crystal	case	functional	remark	result
O on C's site near the interface of SiO2 on the polar faces of 4H-SiC	3.6 Å into the 4H-SiC from interface 2, the C face, (000-1), of 4H-SiC against SiO2, at a site bonded to 4 Si	HSE	one site in one model	spin-only total magnetic moment of the supercell, charge state 0 0.00 μ_B; shortest bond distance from the O atom, to a neighbouring Si, charge state 0 1.806 Å; partial charge of the oxygen atom from intrinsic atomic orbitals, charge state 0 -0.79 e
O vacancy with added NH near the a-HfO2/a-In2O3 interface	2.4 Å into the amorphous In2O3 from interface 1	HSE	one site in one model; the passivant doesn't stay bonded at the defect; the defect moves or rebonds away from this site	spin-only total magnetic moment of the supercell, charge state +5 1 μ_B; Hirshfeld spin population of the most spin-polarized atom, N, charge state +5 0.53 μ_B
nitrogen dangling bond with two Ga neighbours and one Al neighbour plus an added F atom, near the interface of Si3N4 grown on the polar faces of Al0.25Ga0.75N	1.1 Å into the Al0.25Ga0.75N from interface 2, the N face, (000-1), of Al0.25Ga0.75N against Si3N4	HSE	one site in one model	spin-only total magnetic moment of the supercell, charge state +3 1 μ_B; shortest bond distance from the F atom, to a neighbouring N, charge state +3 1.441 Å; partial charge of the fluorine atom from intrinsic atomic orbitals, charge state +3 -0.23 e; Hirshfeld spin population of the most spin-polarized atom, N, charge state +3 0.63 μ_B